tetragonal PrAuBi2 [P4/nmm, No. 129] | r²SCAN+rVV10 | electronic density of states N(E_F) with SO coupling: 0.34 per eV per atom
CrRuIr6 [P4/mmm] | r²SCAN | electronic density of states N(E_F) with SO coupling: 0.71 per eV per atom | atomization energy per atom with SOC: 6.12 eV per atom
monoclinic Ac4AuS7 [C2/m, No. 12] | r²SCAN+rVV10 | electronic density of states N(E_F) with SO coupling: 0.03 per eV per atom
orthorhombic TaAl2 [Cmcm, No. 63] | r²SCAN | electronic density of states N(E_F) with SO coupling: 0.28 per eV per atom | atomization energy per atom with SOC: 5.19 eV per atom
tetragonal FeSn3 [I4_1/acd, No. 142] | r²SCAN | electronic density of states N(E_F) with SO coupling: 0.41 per eV per atom
Ba2Ir4GaGe4 [Cmcm] | r²SCAN | electronic density of states N(E_F) with SO coupling: 0.36 per eV per atom
YAg2SnCl8 [P2/m] | r²SCAN+rVV10 | electronic density of states N(E_F) with SO coupling: 0.27 per eV per atom
orthorhombic LaIrGa4 [Cmcm, No. 63] | r²SCAN | electronic density of states N(E_F) with SO coupling: 0.32 per eV per atom
tetragonal HfTiCu3 [P4/nmm, No. 129] | r²SCAN | electronic density of states N(E_F) with SO coupling: 0.29 per eV per atom | atomization energy per atom with SOC: 4.60 eV per atom
Ca3AgBi3 [C2/m] | r²SCAN+rVV10 | electronic density of states N(E_F) with SO coupling: 0.14 per eV per atom
orthorhombic Cu2SnS3 [Fdd2, No. 43] | r²SCAN | electronic density of states N(E_F) with SO coupling: 0.008 per eV per atom
tetragonal Ce2WC2 [P4_2/mnm, No. 136] | r²SCAN | electronic density of states N(E_F) with SO coupling: 1.02 per eV per atom